First-principles data

Crystal	Space group	System	Method	Result
Hf2MoPd	Fm-3m	-	PET-OMat-S (machine-learned potential)	lowest zone-centre optic mode frequency (negative when imaginary) 137.2 cm^-1
cinnabar-type mercury selenide	P3221	(11-20) in-plane biaxial strain of +1.5%	LDA	lowest zone-centre optic mode frequency (negative when imaginary) 26.13 cm^-1
CsNa2P	R3m	-	GGA-PBEsol	average volume per atom 34.0 A^3/atom
Mg2HgZnS4	I-42m	-	r²SCAN	ΔH_f -1.13 eV atom⁻¹
LaZnSi3 (lanthanum zinc silicide)	I-4m2	-	HSE	ΔH_f -0.24 eV atom⁻¹
CoAl7 intermetallic	P2/m	-	SG4	average volume per atom 14.8 A^3/atom
ordered AlAs0.5Sb0.5	P3m1	-	GW (G₀W₀@PBE)	computed minimum direct band gap 1.089 eV
ordered W0.5Mo2.5Pt	P-4m2	-	PET-OMat-S (machine-learned potential)	lowest zone-centre optic mode frequency (negative when imaginary) 80.88 cm^-1